DFT results

r2SCAN+rVV10 + harmonic transition-state theory on rescaled r2SCAN geometries and vibrations gives B hopping between interstitial positions in WSi₂ in I4/mmm, #139 (least favorable direction for diffusion, contained in the (001) plane) (remark: not checked against measurements; most of the impurity would be trapped at vacancies, so a measured diffusivity would be lower) a base-10 logarithm of the diffusivity D (m²/s) at 100 °C of -39.4, a base-10 logarithm of the diffusivity D (m²/s) at 400 °C of -24.6, a base-10 logarithm of the diffusivity D (m²/s) at 800 °C of -17.7, an effective activation energy of diffusivity, −kB d(ln D)/d(1/T), at 400 °C of 2.46 eV and a log₁₀[D₀/(m² s⁻¹)] at 400 °C of -6.2.
ωB97M-V//ωB97X-D3(BJ) predicts that the gas-phase dissociation NEtMe2 → NEtMe + CH3 (parent molecule: ethyldimethylamine) (remark: not checked against measurements) has a bond strength (BDE, 0 K) of 3.24 eV.
ωB97M(2) with measured sublimation enthalpies predicts that the reaction Mo((CH3)3CN)2(N(CH3)2)2(g) + 3/4 NH3(g) → Mo(s) + 5/2 CH3C(CH3)NH(g) + 2 HN(CH3)2(g) + 1/4 CH3CN(g) (remark: the same calculation in ωB97M-V missed its lab check) has a ΔH_298K for the reaction of 1.27 eV.
LAK on r2SCAN geometries gives an O atom (neighbours Ga at 1.78 Å (which has 4 O), Ga at 1.88 Å (5 O), Zn at 2.01 Å (4 O); 2.55 Å from the defect) at an O vacancy holding one H (charge -1; as H on metal; the missing O was bonded to 1 Ga and 2 Zn; nearest metals Zn at 1.6 Å, Ga at 1.7 Å, Zn at 2.1 Å, Zn at 2.8 Å and Zn at 3.7 Å) in a-InGaZnO₄ (low density, 5.24 g/cc) (remark: such values missed their lab check; a learned potential made the glass; it may ionize in a larger cell; metals trap two of the electrons, and in HSE06 such forms are almost never as stable as charge +1; the sign means little, as η is near 1) an electric quadrupole coupling constant C_Q of the O-17 nucleus of 3.57 MHz and an asymmetry parameter of the nuclear quadrupole interaction of 0.85.
r2SCAN meta-GGA predicts that interstitial O₂ in amorphous In-Zn-O (In:Zn = 1:1) (charge 0, as a triplet O2 molecule, with O bonded to In at 2.39 Å, and O bonded to In at 2.64 Å) (remark: a learned potential made the glass) has a distance between the two bonded oxygen atoms of 1.221 Å, a highest local vibrational mode frequency of the defect (harmonic, frozen host) of 1431 1/cm and an average Bader charge of those O atoms of -0.12 e.
HSE06-D3//r2SCAN+rVV10 predicts that pyridine adsorbed on α-quartz SiO2(0001) with 9.7 geminal silanols per nm² (adsorbed without dissociation, 0.70/nm²) (remark: the same calculation in r2SCAN+rVV10 missed its lab check) has an E_ads (negative for stable adsorption) of -0.69 eV.
r2SCAN+rVV10 gives NEt3 adsorbed on amorphous Si3N4 with 4.3 NH2 and 4.3 NH per nm² (adsorbed without dissociation, 0.86/nm²) (remark: one small patch, and a learned potential made the glass; the surface is metastable, as it has a lower form) a q_ads (Bader, net) of 0.02 e and an adsorbate-induced shift of the vacuum level of -0.17 eV.
ωB97M-V/SMD//B3LYP-D4 predicts that the second intermediate in the aqueous oxidation of the Si-P bond of SiH2(OH)-PH2 (a cluster model of phosphorus-doped silicon) by H2O2 (3 further explicit waters, etchant at 1 mol/L, multistep oxidation; at this point: adduct) has a WBI(Si–P_leaving) of 0.93, a partial charge on the central Si from IAO population analysis of 0.98 e and a leaving-phosphorus IAO charge of -0.19 e.